Computed values

Task: estimate the transition-state theory on optB88-vdW//r²SCAN+rVV10 result for bis(cyclopentadienyl)dimethylhafnium adsorbed on a full inhibitor layer of 3-hexyne (bound by hexyne → C6H9* + ½ H2; 3.4 per nm²) on bare (110) face of tungsten (lateral cell area: 1.48 nm²) (remark: not checked against measurements; with estimated vibrations).
Answer: Arrhenius E_a for molecular desorption at 250 °C 0.64 eV, log10 of the molecular desorption rate constant in s⁻¹ at 150 °C 10.1, log10 of the molecular desorption rate constant in s⁻¹ at 250 °C 11.6 and log10 of the molecular desorption rate constant in s⁻¹ at 350 °C 12.6

Q: What does rev-vdW-DF2 give for Ti in place of one Ni atom in the top plane of the Ni-terminated δ-Ni2Si(100) surface (axes b < a < c) (remark: this method missed its lab check on pure metals; the clean slab may be magnetic)?
A: The formation energy of substitutional Ti on the Ni site, referenced to solid Ti and ferromagnetic solid Ni is 0.06 eV.

Q: What does r2SCAN give for a Ga atom (neighbours O at 1.81, 1.82 and 1.92 Å; H at 1.66 Å; nearest metal Zn at 3.05 Å; 1.66 Å from the defect) at an O vacancy holding two H (charge 0; as two H on metals; the missing O was bonded to 2 In and 1 Ga; nearest metals Ga at 1.9 Å, In at 2.0 Å, In at 2.5 Å, Zn at 3.1 Å and Ga at 3.4 Å) in a-InGaZnO4 obtained at a quenching rate of 3 K ps⁻¹ (remark: not checked against measurements; a learned potential made the glass; with the core hole its sign may differ)?
A: The initial-state Ga 1s binding energy relative to the average for gallium in the defect-free film is 0.42 eV and the initial-state Ga 1s core-level shift (CLS) from the same atom's binding energy in the pristine structure is 0.46 eV.

Task: estimate the PBE0-D3(BJ)/SMD//B3LYP-D4 with no outer waters result for the aqueous conversion of [Mn(OH)4(H2O)2]⁻ (octahedral, quintet) to [Mn(OH)4(H2O)]⁻ (square pyramidal, quintet) (balanced by liquid water) (remark: not checked against measurements; a structure keeps a stray imaginary mode).
Answer: ΔG° at 25 °C -13.3 kJ mol⁻¹

Q: What does HSE06 on r²SCAN+rVV10 geometries give for 3-layer MoSe2 with AbA CaC AcA stacking (sites labeled bottom to top, uppercase for anions and lowercase for cations) (remark: not checked against measurements)?
A: The proportion of the conduction-band-edge state localised in layer 2 from the bottom is 52 % and the proportion of the conduction-band-edge state localised in layer 3 from the bottom is 31 %.

Task: estimate the B2GP-PLYP-D3(BJ)//ωB97X-D3(BJ) result for the gas-phase dissociation InMe2(iPr) → InMe(iPr) + CH3 (remark: not checked against measurements).
Answer: bond strength (BDE, 0 K) 2.58 eV

Task: estimate the r²SCAN+rVV10 result for single Au atom on free-standing monolayer 1H-MoSe2 with a V_MoSe6 vacancy complex (one Mo and its six Se neighbours missing) (remark: this method missed its lab check; the empty opening is metastable).
Answer: binding energy at the global-minimum site with respect to the free atom, positive if bound 5.33 eV, formation energy at the most stable site, referenced to bulk Au -1.51 eV and energy relative to an adatom on the pristine sheet at its deepest site -4.29 eV

Task: estimate the LDA result for wurtzite GaN alloyed with La at 8.33% of the cation sites ((0001) film, biaxial strain ε = -3%, one quasi-random cation arrangement in a Ga44La4N48 cell) (remark: the same calculation in r2SCAN+rVV10 missed its lab check).
Answer: optical dielectric constant normal to the c-axis 6.01 and ε∞ (E ∥ c) 6.41

Q: What does r2SCAN give for Sc2Ru12P7 (space group No. 174) (after r2SCAN structural relaxation)?
A: The a-axis ρ₀λ figure of merit in the constant-mean-free-path approximation is 51.0 ×10⁻¹⁶ Ω m², the product of bulk resistivity and electron mean free path for current along c, with constant mean free path is 14.0 ×10⁻¹⁶ Ω m² and the resistivity times electron mean free path (same λ for all states, from the directional mean of the conductivity) is 27.1 ×10⁻¹⁶ Ω m².

Q: What does r2SCAN give for B migration by the interstitial mechanism in Rh (space group Fm-3m) (remark: this method missed its lab check on diffusivities)?
A: The E_m (3D diffusion, without ZPE) is 2.18 eV and the E_m (3D diffusion, with ZPE) is 2.15 eV.

Task: estimate the ωB97M-V//r²SCAN+rVV10 result for the reaction Ge-H* + BuSH → Ge-SBu* + H2 (BuSH = butanethiol) on Ge(100)-(2×1):H with one H per dimer atom (lateral cell area: 1.28 nm²) (remark: not checked against measurements).
Answer: reaction energy from the separated reactants to the adsorbed products -0.72 eV, ΔE_r for non-interacting reactants going to non-interacting products -0.66 eV and energy of desorption of the volatile product 0.06 eV

Task: estimate the ωB97X-D3(BJ) result for gaseous AlFBr2⁺ (doublet, cation of: dibromofluoroaluminium).
Answer: harmonic frequency ω_1 (of 6 modes, lowest first) 125 cm-1, harmonic frequency ω_2 (of 6 modes, lowest first) 132 cm-1, harmonic frequency ω_3 (of 6 modes, lowest first) 168 cm-1, harmonic frequency ω_4 (of 6 modes, lowest first) 343 cm-1, harmonic frequency ω_5 (of 6 modes, lowest first) 364 cm-1 and harmonic frequency ω_6 (of 6 modes, lowest first) 982 cm-1

Task: estimate the HSE06 result for a phosphorus-for-aluminum substitution (PAl) in AlN (charge -1, spin 1/2, about Cs symmetry, nucleus: Al with 4 N at 1.88 to 1.90 Å, 5.03 Å from the atom with the most spin, mean of 2 alike) (remark: this charge is never the stable one; the isotropic part lacks core polarization).
Answer: isotropic hyperfine parameter a for ²⁷Al 9.65 MHz and axial hyperfine coupling constant b of ²⁷Al with A∥ = a + 2b 0.66 MHz

Q: What does optB88-vdW on rev-vdW-DF2 geometries give for an ordered monolayer of the carboxylic acid C5H10O2 (R-COOH → RCOO* + ½ H2, R = butyl) on Co(0001) (clean surface) (2-molecule cell, 5.44 molecules/nm²) (remark: not checked against measurements; noisy by about 0.05 eV)?
A: The Φ_bare is 5.22 eV.

Q: What does PBE0-D3(BJ) on r²SCAN+rVV10 geometries give for one H2 molecule in amorphous sp²-bonded BN (remark: not checked against measurements; the glass is a bond-switching model; for the intact gas, which may also react with the glass; in some cells the gas reacts beyond the saddle)?
A: The median E_a for permeation (highest transition state on the easiest route through the glass vs. the free gas, n = 5 cells) is 1.29 eV and the activation energy for diffusion, from the most stable site to the top of the easiest path through the glass (median of 5 cells) is 1.47 eV.

Q: What does r²SCAN+rVV10 give for a C atom (bonded to H, C and N; C-C 1.36 Å, C-N 1.37 Å) of intact adsorbed imidazole on (2×2)-O/Ru(0001) (0.25 ML, hcp hollow) (θ = 0.99 nm⁻²)?
A: The C–H bond length is 1.08 Å and the z coordinate relative to the highest non-hydrogen atom of the slab without adsorbate is 3.2 Å.

Q: What does HSE06 on r²SCAN+rVV10 geometries give for a stack of MoS2, WS2 and WS2 (bottom to top) in AbA BaB CbC stacking (site order bottom to top, uppercase = anion, coherently strained layers) (remark: not checked against measurements)?
A: The VB edge position at Γ relative to E_vac on the upper side is -5.602 eV, the layer 1 character of the valence-band maximum (bottom layer = 1) is 13 %, the layer 2 character of the valence-band maximum (bottom layer = 1) is 62 %, the layer 3 character of the valence-band maximum (bottom layer = 1) is 25 %, the E_C(K) − E_vac,top is -4.151 eV and the proportion of the conduction-band-edge state localised in layer 1 from the bottom is 100 %.

Q: What does r²SCAN+rVV10 give for TiO2 (anatase, 8 f.u.) with Ti partially replaced by 2 Ga and 1 W (most stable of the configurations tested, unstressed, monoclinic Cm) (remark: not checked against measurements)?
A: The largest deviation of O from its ideal lattice site is 0.06 Å.

Q: What does HSE06-D3(BJ)//r²SCAN+rVV10 give for the etch step F2(g) → F (on a further Si) + F (on its neighbour Si), with the surface's Si-Si and Ge-Si parted (the first reaction of F2 near the Ge-Si back bond of (*Si)2(*SiH)GeH) on Si0.5Ge0.5(100)-(2×1), with one H on each dimer atom (initial bond lengths at one Si site: Si–Si 2.36, 2.36, 2.39 Å, Si–Ge 2.41 Å, cell area 1.22 nm²) (remark: not checked against measurements; one random arrangement of the alloy)?
A: The reaction energy referenced to the separated reactants is -5.10 eV.

Q: What does r²SCAN+rVV10 give for one Ni atom on free-standing monolayer 1H-MoS2 with one S vacancy in the upper face (where it lands from below) (remark: this method missed its lab check)?
A: The signed height from the midplane of the layer, positive above is -2.50 Å.

Q: What does optB88-vdW//rev-vdW-DF2 give for the elementary step Al(N(CH3)2)3Br* → Al(N(CH3)2)2Br* + N(CH3)2* over the Al–Sc-terminated (111) surface of Al3Sc (remark: this method puts whole depositions too far uphill)?
A: The ΔE of reaction with adsorbates at infinite separation is 0.01 eV.

Q: What does r²SCAN+rVV10 give for a vacuum-separated ZrO2 (101) slab containing 12 cation planes and constructed from the nonpolar orthorhombic structure (space group Pbcn) (indexing cell: 5.0 × 5.6 × 5.2 Å, adsorbates: none) (remark: not checked against measurements; the Pbcn crystal isn't quite a minimum; the film left that phase as it relaxed, and what it became depends on the search; the k-mesh can miss a band edge)?
A: The ionization energy averaged over both surfaces is 6.64 eV, the E_ea averaged over the two sides is 2.29 eV and the calculated band gap (counting any surface states) is 4.35 eV.

Q: What does RPBE on rescaled rev-vdW-DF2 geometries give for W_Si in TaSi2(10-12) (Si termination, depth 0.4 Å) (remark: the same calculation in rev-vdW-DF2 missed its lab check on pure metals)?
A: The substitution energy E_sub (W on the Si site, elemental solid reference states) is 2.72 eV and the segregation energy relative to the equivalent site 4.2 Å below the surface (negative if this site is favored) is 0.45 eV.

Q: What does r2SCAN give for regular network Si-O bond near the interface of a-InGaZnO4 with an a-SiO2 overlayer (0.1 Å into the amorphous InGaZnO4 from interface 2, total charge 0, reaction: Si-O + H2O → Si-OH + H-O) (remark: one path at one site in one model; the products have a lower arrangement; not checked against measurements)?
A: The back-reaction barrier, E_b,rev is 1.00 eV and the energy difference between final and initial states, E_f − E_i is 0.56 eV.